Computed values

Crystal	Space group	Functional	Calculated energy band gap [eV]
La₂CCl	#166	HSE03+SOC	0.00